With PBEsol, we obtain for MgLi<sub>3</sub> (space group Pm-3m, #221) (keeping the MgGa<sub>3</sub> lattice) a mean NN distance of 2.930 angstrom and an average nearest-neighbor distance at the 12-coordinate Li site of 2.930 angstrom.
With PBEsol, we obtain for Lu₆TeSSe (space group Cm) an atomic volume of 23.7 A^3/atom.
With PBEsol+DMFT, we obtain for La<sub>3</sub>Ni<sub>2</sub>O<sub>6</sub> (space group I4/mmm, #139) (+1.2% isotropic strain within the (001) plane) a maximum long-time d-shell magnetic moment in the paramagnetic phase of 1.438 μ_B and a largest instantaneous d-shell moment m<sub>inst</sub> of 1.628 μ_B.
Calculations on Sr<sub>2</sub>NiReO<sub>6</sub> (space group Fm-3m, #225) with PET-OMat-S (machine-learned potential) yield a bulk modulus B<sub>0</sub> of 137 GPa.
With HSE06, we obtain for LaYO2Te (space group I4mm) (remark: doubtful: the result may have an error that comes from the set-up or the analysis) an electron effective mass of 4.05 m0.
With HSE06, we obtain for Ag<sub>3</sub>Pd<sub>3</sub>InSb (space group Imm2, #44) (-2.4% isotropic strain within the (010) plane) an atomic volume of 17.2 A^3/atom.
With HSE06, we obtain for Mg<sub>6</sub>GaAl (space group P4/mmm, #123) a density of electronic states g(E) within roughly 0.2 eV on either side of the Fermi level of 0.352 states/eV per atom.
Calculations on CMn₂ (space group C2/m) (UUDD spin arrangement) with PBEsol yield an atomic volume of 9.3 A^3/atom.
With HSE06, we obtain for Li<sub>7</sub>Ga (space group P-1, #2) (remark: without LO-TO splitting) an ω<sub>max</sub>(Γ) of 379 1/cm.
With MACE-MPA-0 (machine-learned potential), we obtain for Cu<sub>2</sub>AgAsSeS<sub>3</sub> (space group Cm, #8) (remark: without LO-TO splitting) an ω<sub>max</sub>(Γ) of 289 1/cm.
Calculations on RuBC (space group P2<sub>1</sub>/m, #11) with RPA@r²SCAN yield an E<sub>form</sub> of 0.39 eV per atom.
Calculations on Y3ZrO (space group Pm-3m) with LDA yield a theoretical bandgap energy of 0.00 eV.
Calculations on CuZrP<sub>2</sub> (space group P4/nmm, #129) with PET-OMat-S (machine-learned potential) yield an E<sub>form</sub> of -0.81 eV per atom.
Calculations on MgCrMn2B4 (space group Pmmm) with HISS yield a theoretical bandgap energy of 0.00 eV.
Experimentally, WO2 (P21/c) has a formation enthalpy of -590.1 kJ/mol. Calculations on WO2 (space group R3m) with r²SCAN+rVV10 (remark: doubtful: it includes the strain energy of another functional's geometry) yield an E<sub>form</sub> of -2.10 eV per atom.
Calculations on Au2AgSb (space group P4/mmm) with WC (remark: doubtful: it includes the strain energy of another functional's geometry) yield an E<sub>form</sub> of 0.01 eV per atom.
With BLYP, we obtain for FeB<sub>2</sub> (space group P6/mmm, #191) (remark: doubtful: it relaxed to a cell whose proportions differ from the given one's by over 8%) a net magnetization of 0.30 Bohr magnetons per atom.
Calculations on WCo2Pt (space group I-4m2) (spins ferromagnetic) with RPA@PBEsol (remark: doubtful: it includes the strain energy of another functional's geometry) yield an E<sub>form</sub> of -0.07 eV per atom.
Calculations on NiCuAl (space group Imma, #74) (1.5 GPa) with HSEsol (remark: doubtful: the k-mesh, or the interpolation on it, may be too coarse) yield a density of electronic states g(E) within roughly 0.2 eV on either side of the Fermi level of 0.373 states/eV per atom.
With r2SCAN, we obtain for AlZr<sub>5</sub>C<sub>6</sub> (space group C2/m, #12) a density of electronic states g(E) within roughly 0.4 eV on either side of the Fermi level of 0.326 states/eV per atom.
Calculations on CrHgO<sub>2</sub> (space group R-3m, #166) (++−− spin pattern) with HSE06 yield a maximum atom-resolved spin moment of 2.400 μ_B.
Calculations on Mg<sub>3</sub>Zn<sub>3</sub>P<sub>4</sub> (space group P-43m, #215) with LDA yield a hole eff. mass (directional harmonic avg.) of 0.252 m0.
With EAM (force field), we obtain for Ta3MoCo2Cu2 (space group P4mm) (remark: doubtful: it relaxed to a cell whose proportions differ from the given one's by over 8%) a Hill shear modulus of 41.68 GPa, a Hill Young's modulus E<sub>H</sub> of 113.5 GPa, an elastic stiffness constant C<sub>11</sub> of 236.4 GPa, an elastic stiffness constant C<sub>12</sub> of 51.62 GPa, an elastic stiffness constant C<sub>13</sub> of 122.3 GPa and an elastic stiffness constant C<sub>33</sub> of 167.5 GPa.
With vdW-DF-cx, we obtain for RuRh<sub>2</sub>Al<sub>3</sub> (space group P-3m1, #164) (keeping the RuNi<sub>2</sub>Al<sub>3</sub> lattice) a density of electronic states g(E) within roughly 0.2 eV on either side of the Fermi level of 0.178 states/eV per atom.